Calculated properties

monoclinic CaYCuTe3 in P21/m (at 300 K) was studied in r2SCAN+rVV10, where its lattice thermal conductivity (a) equals 1.2 W/(m K), its lattice thermal conductivity (b) equals 1.8 W/(m K) and its lattice thermal conductivity (c) equals 1.2 W/(m K).